Computed values

[r²SCAN] Ba2PdAu3 (space group Pmm2, #25) (remark: metallic, and in good metals electrons carry most of the heat): bulk/shear modulus ratio = 2.99, longitudinal sound velocity vL = 2.82 km s⁻¹, transverse wave speed cT = 1.36 km s⁻¹, Debye-averaged speed of sound = 1.52 km s⁻¹, characteristic Debye temperature Θ = 150 K, minimum lattice thermal conductivity = 0.33 W m⁻¹ K⁻¹
[r²SCAN] HfCuSi2 (space group P4/nmm, #129): mean atomic volume = 15 Å³ per atom
[HSE06] Nb2(PO4)3 (space group Pbcn, #60): maximum absolute local magnetic moment on Nb (atomic-sphere integration) = 0.25 μ_B
[HSE06] In7S10 (space group R32, #155): calculated VBM–CBM gap = 2.6 eV
[r²SCAN] ZrCo2GaAl4 (space group I4/mmm): d ln M/d ln V = 5.91, bulk modulus B = 133 GPa
[r²SCAN] La2IrAuZn4 (space group Amm2, #38): optical reflectivity R at 450 nm = 53 %, optical reflectivity R at 550 nm = 54 %, optical reflectivity R at 633 nm = 57 %, optical reflectivity R at 650 nm = 57 %
[r²SCAN] Sr2PdZn3 (space group Fmmm, #69): interband imaginary permittivity ε″ at 3 eV = 4.8, interband imaginary permittivity ε″ at 5 eV = 2.7
[r2SCAN+rVV10] Cs2KTlSb2 (space group Ibam): mean Bader charge on cesium atoms = 0.70 e, mean Bader charge on potassium atoms = 0.72 e, mean Bader charge on thallium atoms = 0.06 e, mean Bader charge on antimony atoms = -1.09 e